* Be₃P₂ [P2₁3, #198]: r2SCAN+rVV10 compression modulus 96 GPa